Computed values

Formula	Symmetry	Functional	Result
Ce2CS	R-3m, no. 166	DFT-r2SCAN	net spin moment 0.00 Bohr magnetons per atom
CaPaWO6	P-31c, no. 163	DFT-r2SCAN	electron density-of-states effective mass 2.9 m0; Nc at room temperature 1.2e+20 cm⁻³; ΔE to next CB (same spin) 0.01 eV; separation between Ec↑ and Ec↓ 0.24 eV; hole effective mass 11 m0; density of states effective mass of holes 12 m0
Sc2HfSe4	C2/m, no. 12	DFT-r2SCAN	density of states at the Fermi level 0.20 per eV per atom
CaW2O(PO4)2	Pnma, no. 62	r²SCAN+U	volume per atom 12.8 Å^3/atom
TlCoCrSe3	P21/m	DFT-r2SCAN	NN Co–Se separation 2.36 Å; NN Cr–Se separation 2.50 Å; NN Tl–Se separation 3.24 Å
HfVO4	I41md, no. 109	r²SCAN+U	net spin moment 0.17 Bohr magnetons per atom
Ge2SeS	R3m	r²SCAN+rVV10	zz component of the Se electric-field-gradient tensor in its principal axis system -3.88 ×10²¹ V/m²; EFG asymmetry parameter η at the Se site 0.00; zz component of the S electric-field-gradient tensor in its principal axis system -4.93 ×10²¹ V/m²; EFG asymmetry parameter η at the S site 0.00; magnitude of the S quadrupole coupling constant 8.28 MHz; highest S NQR frequency 4.14 MHz
Sr5AuZn4	P4/mmm, no. 123	DFT-r2SCAN	bulk modulus B 31 GPa
Co4Ir5	I4/mmm, no. 139	DFT-r2SCAN	N(EF) with SOC 1.05 per eV per atom; E_coh (SOC) 5.53 eV atom⁻¹
ScIrH3	Cmcm	DFT-r2SCAN	formation energy per atom -0.65 eV atom⁻¹
TlMgVCl6	C2/c, no. 15	r²SCAN+U+rVV10	effective electron mass at 21° to the [101] direction 2.3 m0; electron m* (∥ b) 5.4 m0; effective electron mass at 19° to the [10−1] direction 6.4 m0
Ti4Ru5In	P4/mmm, no. 123	DFT-r2SCAN	product of resistivity and electron mean free path along the least favourable axis 37.0 ×10⁻¹⁶ Ω m²
IrZnGa2	Cmcm	DFT-r2SCAN	CIE L* 75; colour parameter a* 4; b* value 6; C* (CIELAB color) 7
D022 NbAl3	I4/mmm, no. 139	DFT-r2SCAN	Bader partial charge averaged over Nb sites -0.59 e; Bader partial charge averaged over Al sites 0.20 e
BaSr4Zn5	P4/mmm	DFT-r2SCAN	ε2^inter(3 eV) 3.5; ε2^inter(5 eV) 4.0
Y8C3OS3	R-3m, no. 166	DFT-r2SCAN	ε2^inter(3 eV) 5.4; ε2^inter(5 eV) 5.9